## AuAlSi2As4 (I-4)
DFT (r2SCAN) results
formation energy from the elements: -0.2 eV atom⁻¹